Simulation summary

| Compound | Symmetry | Theory | Result |
|---|---|---|---|
| Pd4La2CaAs4 | Pmmm, orthorhombic | r2SCAN meta-GGA | magnitude of CQ(La) 8.86 MHz; maximum lanthanum nuclear quadrupole resonance (NQR) frequency 1.90 MHz |
| C2H8N6O2 | Pna2_1, orthorhombic | r²SCAN+rVV10 shifted to the HSE06 gap | long-wavelength refractive index 1.62; optical dielectric constant 2.64; refractive index at a wavelength of 589 nm 1.64; Δn(λ → ∞) 0.110; optical birefringence at 589 nm 0.113; Abbe number Vd 55 |